CaCuLaPd (Pm, No. 6) by HISS -> average volume per atom 25.4 Å3/atom
Al₃Ge₂Mg₃Pd (P6̄2m, No. 189) by HSE06 -> ΔHf -0.41 eV atom⁻¹
Sr2Pd5Au5 (Pmmm), Na substituting for Sr (next to 6 Au and 12 Pd), 1 in 4 by SCAN+rVV10 (remark: doubtful: it includes the strain energy of another functional's geometry) -> substitutional energy 2.43 eV
IrRuSc₂, thin (110)-oriented layer, ~9 Å thick, outermost Ir replaced by Ag by PBEsol -> mean nearest-neighbour (NN) spacing 2.706 Å, thickness between the outermost atoms 6.799 Å, substituent–host nearest-neighbor distance in the film 2.805 Å
Ca₂PPt, thin (010)-oriented layer, about 9 Å thick, orientation given in the ordered crystal's axes, with strontium in place of the outermost calcium by r2SCAN -> calculated band gap 0.00 eV
Nb₂RhV₃ (P6₃/mmc, No. 194), Zr replacing Nb, sublattice concentration 1/12 by HISS -> average DOS within approximately ±0.4 eV of the Fermi level 0.636 states/eV per atom
CaRu2Zn2B (P4/mmm), Au substituting for Ru, 1 in 8 by r2SCAN+rVV10 -> average DOS within approximately ±0.4 eV of the Fermi level 0.466 states/eV per atom
B-Nb2O5 (C2/c), Lu substituting for Nb, 1 in 8 by r2SCAN -> substitutional energy 3.16 eV
SnSe (tin selenide) (P2₁/m, No. 11), 2D slab, layer count 4 by LDA (remark: doubtful: the cells may differ in a second way, such as a distortion that only some of them made, so their differences needn't come from the stated change) -> average electron effective mass 0.08 mₑ
KC2N2I (C2/m), B substituting for C, 1 in 8 by r2SCAN -> total magnetization of the cell 1 μ_B, largest local spin magnetic moment μ_spin 0.234 μ_B
Hf₂MoPd (P4/mmm, No. 123), Pb replacing Mo, sublattice concentration 1/8 by r2SCAN+SOC -> average DOS within approximately ±0.4 eV of the Fermi level 0.655 states/eV per atom
Ta8Co (I4/mmm), (110) surface, 6.8 Å film by r2SCAN+rVV10 -> work function Φ 4.99 eV
Hf₃ScTe₈ (C2/m, No. 12), neutral Sc-on-Hf antisite defect (site 1 of 2), 24-atom supercell, referenced to the pure elements by rev-vdW-DF2 (remark: doubtful: a label or description may not fit the structure that was computed) -> E_form -0.36 eV
C₄Cr₂NbTa (R3̄m, No. 166), W replacing Nb, sublattice concentration 1/4 by PBEsol -> a 3.067 Å, c-axis lattice parameter 28.59 Å, average distance from the dopant site to its 6 nearest neighbors 2.164 Å, per-atom volume change ΔV/V0 -0.398 %
L12 Pd₃V, Lu replacing Pd, sublattice concentration 1/24 by PBEsol+DMFT -> max. long-lived d moment (PM state) 2.004 μ_B, highest instantaneous on-site magnetic moment of the d electrons 2.586 μ_B
AgAuBaMg (R3m, No. 160) by r2SCAN+SOC -> calculated band gap 0.00 eV